Calculated properties

TaN [P-62m], Pd on Ta's site, the lowest of the inequivalent sites, rich limits set by the pure elements or spontaneous vacancies, ignoring other compounds
functional: optB86b-vdW on r2SCAN geometries
remark: not checked against measurements; may not be converged with the cell's size
solution energy of Pd under Ta-rich conditions, relative to bulk Pd: 3.65 eV
solution energy of Pd under N-rich conditions, relative to bulk Pd: 0.96 eV

Hf [P6₃/mmc, No. 194], Ta_Hf center
functional: optB86b-vdW on r2SCAN geometries
remark: not checked against measurements
heat of solution of Ta from bulk tantalum: 0.59 eV

Sb interstitial in a-AlN, total charge +2, EF halfway between the band edges, sample mean over cells with the metal at each cell's lowest-energy site
functional: DD-PBE0 on r2SCAN geometries
remark: not checked against measurements; a learned potential made the glass; the glass settled further in some cells
incorporation energy relative to an isolated Sb atom: 0.56 eV

Ni2Al3 [P-3m1], P trapped at a vacancy of Al, the lowest of the inequivalent Al sites, P next to 5 Ni and 6 Al, including the vacancy's formation, P taken from P2 gas, removed Al referred to the pure element
functional: r2SCAN
remark: not checked against measurements
solution energy E_sol excluding zero-point energy: -0.48 eV
ZPE-corrected solution energy: -0.46 eV

an extra Rh atom in amorphous GeSe2, charge +1, Fermi level at mid-gap, mean over cells' lowest sites
functional: DD-PBE0 on r2SCAN geometries
remark: not checked against measurements; a learned potential made the glass; the guest binds to a flaw of the glass in some cells
incorporation energy relative to an isolated Rh atom: -5.75 eV

Y interstitial in a-W₃₉Si₂₃N₃₈, atom relaxed after insertion at the largest voids, unweighted mean over sites
functional: RPBE on r2SCAN geometries
remark: not checked against measurements; a learned potential made the glass; an estimate, as the glass settled further at some sites; the glass settled further at some sites
insertion energy relative to bulk Y: -2.07 eV

AlTi [P4/mmm, No. 123], Cl at a vacancy trap on the Al sublattice, Cl coordinated by 4 Ti and 4 Al, vacancy formation energy included, Cl from HCl releasing H₂, removed Al referenced to elemental Al
functional: RPBE on rescaled r2SCAN geometries
remark: not checked against measurements; run without spin, though r2SCAN would give the crystal moments
solution energy E_sol excluding zero-point energy: 2.69 eV
solution energy including r2SCAN zero-point energy: 2.69 eV

Hf₂Si₂O₅N₂ in non-crystalline form, one triplet O2 molecule, lowest-energy site in one cell, centered 2.42 Å from the nearest atom of the pristine glass, shortest contact O–Hf 2.28 Å
functional: r2SCAN+rVV10
remark: not checked against measurements; a learned potential made the glass; the search can miss sites where the gas takes an electron or reacts; the gas is partly an ion, which semilocal DFT favours; some of the gas's spin passes to the glass
incorporation energy E_inc (free-gas reference, negative means bound): -0.53 eV
ΔZPE of dissolution: 0.05 eV

CTa₂ [P3̄m1, No. 164], Liᵢ center
functional: RPBE on r2SCAN geometries
remark: not checked against measurements
heat of solution of Li from bulk lithium: 3.57 eV

Si₂Ti [Fddd, No. 70], Pᵢ center, lowest-energy site, P referenced to gas-phase P2
functional: RPBE on rescaled r2SCAN geometries
remark: not checked against measurements; the lowest interstitial has a host atom off its site, which may take a high barrier to reach; in the undisturbed crystal it would dissolve less, bind to vacancies more strongly and perhaps move faster
solution energy E_sol excluding zero-point energy: 1.43 eV
solution energy including r2SCAN zero-point energy: 1.45 eV

Ta₃N₅ in non-crystalline form, one N2 molecule, lowest-energy site in one cell, centered 2.73 Å from the nearest atom of the pristine glass, shortest contact N–Ta 2.56 Å
functional: r2SCAN+rVV10
remark: not checked against measurements; a learned potential made the glass; for the intact gas, which may also react with the glass
incorporation energy E_inc (free-gas reference, negative means bound): -0.13 eV
ΔZPE of dissolution: 0.06 eV

WC [P-6m2], Cl trapped at a vacancy of C, Cl next to 6 W and 8 C, including the vacancy's formation, Cl taken from Cl2 gas, removed C referred to the pure element
functional: RPBE on rescaled r2SCAN geometries
remark: not checked against measurements
solution energy E_sol excluding zero-point energy: 3.81 eV
solution energy including r2SCAN zero-point energy: 3.87 eV

V interstitial in a-TaB₂, atom relaxed after insertion at the largest voids, unweighted mean over sites
functional: PBEsol on r2SCAN geometries
remark: not checked against measurements; a learned potential made the glass
insertion energy relative to bulk V: -0.96 eV

an extra Ni atom in amorphous LaAlO3, charge +1, Fermi level at mid-gap, mean over cells' lowest sites
functional: DD-PBE0 on r2SCAN geometries
remark: not checked against measurements; a learned potential made the glass
incorporation energy relative to an isolated Ni atom: -2.98 eV

MoSi₂ [I4/mmm, No. 139], Cl at a vacancy trap on the Mo sublattice, chlorine absorbed from gaseous Cl₂ at a site bordered by 5 Si, counting the cost of creating the vacancy by moving one Mo to its elemental phase
functional: RPBE on rescaled r2SCAN geometries
remark: not checked against measurements; vacancy energies converge slowly with the cell's size in this crystal
solution energy E_sol excluding zero-point energy: 6.30 eV
solution energy including r2SCAN zero-point energy: 6.34 eV

NV₂ [P3̄1m, No. 162], Rh_N center, lowest of the nonequivalent sites, elemental-reference or zero-vacancy-energy bounds for the rich limits, equilibrium with other compounds disregarded
functional: PBEsol on r2SCAN geometries
remark: not checked against measurements
solution energy of Rh under V-rich conditions, relative to bulk Rh: 3.18 eV
solution energy of Rh under N-rich conditions, relative to bulk Rh: 6.56 eV

NTa₂ [P3̄1m, No. 162], Zn_N center, most stable of the symmetry-inequivalent sites
functional: PBEsol on r2SCAN geometries
remark: not checked against measurements
Zn impurity formation energy, referenced to bulk Zn and N₂: 6.95 eV

In interstitial in a-Pd₈₀Si₂₀, atom relaxed after insertion at the largest voids, unweighted mean over sites
functional: PBEsol on r2SCAN geometries
remark: not checked against measurements; a learned potential made the glass
insertion energy relative to bulk In: -0.56 eV
transition-state solution energy for the easiest hop, relative to bulk indium: 0.48 eV

SiTi [Pnma, No. 62], He at a vacancy trap on the Ti sublattice, He surrounded by 7 Si and 6 Ti, including the cost of creating the vacancy, relative to gas-phase He and pure elemental Ti
functional: r2SCAN+rVV10 on rescaled r2SCAN geometries
remark: not checked against measurements
solution energy E_sol excluding zero-point energy: 4.54 eV
solution energy including r2SCAN zero-point energy: 4.63 eV

Nb interstitial in a-Ti₄₇N₃₃O₂₀, atom relaxed after insertion at the largest voids, unweighted mean over sites
functional: PBEsol on r2SCAN geometries
remark: not checked against measurements; a learned potential made the glass; the glass settled further at some sites
insertion energy relative to bulk Nb: -0.03 eV

Na₂Si₂O₅ in non-crystalline form, one H2O molecule, lowest-energy site in one cell, centered 1.42 Å from the nearest atom of the pristine glass, shortest contact H–O 1.56 Å
functional: PBE0-D3(BJ) on r2SCAN+rVV10 geometries
remark: not checked against measurements; a learned potential made the glass; bonds of the glass change; for the intact gas, which may also react with the glass
incorporation energy E_inc (free-gas reference, negative means bound): -1.33 eV

RuSi [Pm3̄m, No. 221], Ptᵢ center
functional: r2SCAN
remark: not checked against measurements; it pushes an atom of Si off its site
heat of solution of Pt from bulk platinum: 7.82 eV

N₃Nb₄ [I4/mmm, No. 139], Mg_Nb center, lowest of the nonequivalent sites, elemental-reference or zero-vacancy-energy bounds for the rich limits, equilibrium with other compounds disregarded
functional: PBEsol on r2SCAN geometries
remark: not checked against measurements
solution energy of Mg under Nb-rich conditions, relative to bulk Mg: 0.49 eV
solution energy of Mg under N-rich conditions, relative to bulk Mg: -1.55 eV

CNb [Fm3̄m, No. 225], Mg_Nb center
functional: PBEsol on r2SCAN geometries
remark: not checked against measurements; the ideal crystal is unstable in this method
Mg impurity formation energy, referenced to bulk Mg and bulk Nb: 2.05 eV